CaYCu3 (Cmcm); r2SCAN; density 5.18 g/cm³; energy above competing phases 29 meV/atom; cohesive energy 3.74 eV/atom; states at Fermi level 0.64 per eV per atom
Li3Ni4O8Sb (C2/m, #12); r²SCAN+U; density 5.60 g/cm³; energy above competing phases 38 meV/atom
Ca2SnO4 (Pbam); r2SCAN; density 4.79 g/cm³; energy above competing phases -28 meV/atom; cohesive energy 5.40 eV/atom
Cu2Te4Tl2Zr (C2/m, #12); r²SCAN+rVV10; density 7.67 g/cm³; energy above competing phases 13 meV/atom; cohesive energy 3.73 eV/atom
CaP2Zn2 (P-3m1, #164); r2SCAN; density 4.07 g/cm³; energy above competing phases -104 meV/atom; cohesive energy 3.21 eV/atom
Ga2O6Sr3 (P2_1, #4); r²SCAN+rVV10; density 4.73 g/cm³; energy above competing phases 59 meV/atom; cohesive energy 5.30 eV/atom
C6H9AsO6 (R3c, #161); r²SCAN+rVV10; density 1.91 g/cm³; energy above competing phases 145 meV/atom; cohesive energy 4.63 eV/atom
Cu8Hg4PdGe3Te8S8 (Imm2); r2SCAN; density 6.32 g/cm³; energy above competing phases 119 meV/atom; cohesive energy 3.02 eV/atom; states at Fermi level 0.24 per eV per atom
epsilon-VO(PO4) (Cc); r2SCAN; density 3.29 g/cm³; energy above competing phases -72 meV/atom; cohesive energy 5.59 eV/atom
AlCa3N3 (P2_1/c, #14); r2SCAN; density 3.09 g/cm³; energy above competing phases -8 meV/atom; cohesive energy 4.67 eV/atom [measured: density 2.993 g/cm³ (monoclinic, single crystal, calculated from X-ray cell)]
BiCuTe2 (P3m1, #156); r²SCAN+rVV10; density 7.53 g/cm³; energy above competing phases 42 meV/atom; cohesive energy 3.07 eV/atom
Mg2Zn3SeS4 (Cm); r2SCAN; density 3.51 g/cm³; energy above competing phases 27 meV/atom; cohesive energy 3.41 eV/atom
Ba2NbO4 (I4/mmm, #139), non-spin-polarized; r2SCAN; density 6.36 g/cm³; cohesive energy 6.14 eV/atom; states at Fermi level 0.393 per eV per atom
Ge7O32SiZr8 (I-4, #82); HSE06; density 5.96 g/cm³; energy above competing phases 12 meV/atom
AuGdTe2 (P-42_1m, #113); r²SCAN+rVV10; density 8.80 g/cm³; energy above competing phases 59 meV/atom; cohesive energy 4.27 eV/atom
Ga3N20O56V (C2, #5); r²SCAN+rVV10; density 2.50 g/cm³; energy above competing phases 21 meV/atom; cohesive energy 3.85 eV/atom